First-principles data

With rev-vdW-DF2, we obtain for Ru(dmbd)(CO)3 adsorbed on Ru(0001) precovered with 5.0 O per nm² (1.59 nm² cell, dmbd: 2,3-dimethylbutadiene) a nearest-neighbor distance from adsorbate Ru to surface Ru of 2.64 Å, a nearest surface Ru distance from adsorbate C of 2.03 Å, a nearest surface Ru distance from adsorbate O of 2.19 Å, a longest Ru-C bond length in the adsorbate of 2.25 Å, a r_max(C–C), adsorbate-internal bonds of 1.50 Å and an adsorbate C–O bond length of 1.24 Å. With r²SCAN+rVV10, we obtain for (2,4-dimethylpentadienyl)(ethylcyclopentadienyl)ruthenium adsorbed on bare RuAl(110) (coverage 1.00 per nm², intact) (remark: partly dissociated, with a bond stretched by over 18%) a min d(Ru–Ru) (adsorbate–substrate) of 2.75 Å, a minimum Ru-Al distance between adsorbate Ru and surface Al of 2.57 Å, a minimum C-Ru distance between adsorbate C and surface Ru of 2.16 Å, a minimum H-Ru distance between adsorbate H and surface Ru of 1.81 Å, a largest adsorption-induced change in Ru-C bond length of 0.882 Å and a largest adsorption-induced change in C-H bond length of 0.104 Å. Calculations on adsorbed Ru(CO)5 on the Ru/Si-terminated (110) surface of CsCl-type RuSi with rev-vdW-DF2 yield a nearest-neighbor distance from adsorbate Ru to surface Ru of 2.94 Å, a nearest surface Ru distance from adsorbate C of 2.04 Å, a longest Ru-C bond length in the adsorbate of 2.16 Å and a longest C-O bond length in the adsorbate of 1.18 Å.